Computed values

Within scalar-relativistic LDA, an isolated pair of neutral Be and S atoms (lowest electronic state found, relative to the separate atoms) (remark: not checked against measurements) is found to have an interaction potential at an internuclear distance of 0.7 Å of 71.92 eV, an interaction potential at an internuclear distance of 0.8 Å of 47.51 eV, an interaction potential at an internuclear distance of 0.9 Å of 31.60 eV, an interaction potential at an internuclear distance of 1 Å of 19.82 eV, an interaction potential at an internuclear distance of 1.1 Å of 11.00 eV and an interaction potential at an internuclear distance of 1.2 Å of 4.789 eV.

a two-atom system of uncharged Ar and Re in free space (lowest electronic state found, relative to the separate atoms) was studied in scalar-relativistic r2SCAN (remark: not checked against measurements; lacks spin-orbit coupling, which matters here), where its interaction potential at an internuclear distance of 2.8 Å equals 0.326 eV, its interaction potential at an internuclear distance of 3 Å equals 0.194 eV, its interaction potential at an internuclear distance of 3.25 Å equals 0.099 eV and its interaction potential at an internuclear distance of 3.5 Å equals 0.046 eV.

Within scalar-relativistic Hartree-Fock, a two-atom system of uncharged Ca and Pd in free space (lowest electronic state found, relative to the separate atoms) (remark: not checked against measurements) is found to have an interaction potential at an internuclear distance of 0.6 Å of 935.1 eV, an interaction potential at an internuclear distance of 0.7 Å of 542.5 eV, an interaction potential at an internuclear distance of 0.8 Å of 315.2 eV, an interaction potential at an internuclear distance of 0.9 Å of 189.7 eV, an interaction potential at an internuclear distance of 1 Å of 118.4 eV and an interaction potential at an internuclear distance of 1.1 Å of 75.75 eV.

an isolated system of two neutral fluorine atoms (lowest electronic state found, relative to the separate atoms) was studied in scalar-relativistic ωB97M-V (remark: not checked against measurements), where its interaction potential at an internuclear distance of 0.07 Å equals 10527.9 eV, its interaction potential at an internuclear distance of 0.1 Å equals 6253.5 eV, its interaction potential at an internuclear distance of 0.125 Å equals 4379.7 eV, its interaction potential at an internuclear distance of 0.15 Å equals 3217.3 eV, its interaction potential at an internuclear distance of 0.2 Å equals 1934.1 eV and its interaction potential at an internuclear distance of 0.25 Å equals 1267.1 eV.

Within scalar-relativistic LDA, a two-atom system of uncharged Be and Cd in free space (lowest electronic state found, relative to the separate atoms) (remark: not checked against measurements) is found to have an interaction potential at an internuclear distance of 0.4 Å of 773.3 eV, an interaction potential at an internuclear distance of 0.45 Å of 563.9 eV, an interaction potential at an internuclear distance of 0.5 Å of 423.3 eV, an interaction potential at an internuclear distance of 0.6 Å of 252.6 eV, an interaction potential at an internuclear distance of 0.7 Å of 154.3 eV and an interaction potential at an internuclear distance of 0.8 Å of 94.10 eV.

a two-atom system of uncharged Kr and Ba in free space (lowest electronic state found, relative to the separate atoms) was studied in scalar-relativistic LDA (remark: not checked against measurements), where its interaction potential at an internuclear distance of 1.4 Å equals 64.01 eV, its interaction potential at an internuclear distance of 1.5 Å equals 46.20 eV, its interaction potential at an internuclear distance of 1.6 Å equals 32.94 eV, its interaction potential at an internuclear distance of 1.8 Å equals 16.80 eV, its interaction potential at an internuclear distance of 2 Å equals 8.509 eV and its interaction potential at an internuclear distance of 2.2 Å equals 4.199 eV.

Within scalar-relativistic Hartree-Fock, a two-atom system of uncharged He and Pd in free space (lowest electronic state found, relative to the separate atoms) (remark: not checked against measurements) is found to have an interaction potential at an internuclear distance of 1.3 Å of 3.811 eV, an interaction potential at an internuclear distance of 1.4 Å of 2.454 eV, an interaction potential at an internuclear distance of 1.5 Å of 1.621 eV, an interaction potential at an internuclear distance of 1.6 Å of 1.107 eV, an interaction potential at an internuclear distance of 1.8 Å of 0.578 eV and an interaction potential at an internuclear distance of 2 Å of 0.348 eV.

a two-atom system of uncharged Si and Hf in free space (lowest electronic state found, relative to the separate atoms) was studied in scalar-relativistic LDA (remark: not checked against measurements; lacks spin-orbit coupling, which matters here), where its interaction potential at an internuclear distance of 0.9 Å equals 179.8 eV, its interaction potential at an internuclear distance of 1 Å equals 114.3 eV, its interaction potential at an internuclear distance of 1.1 Å equals 72.43 eV, its interaction potential at an internuclear distance of 1.2 Å equals 45.59 eV, its interaction potential at an internuclear distance of 1.3 Å equals 28.47 eV and its interaction potential at an internuclear distance of 1.4 Å equals 17.40 eV.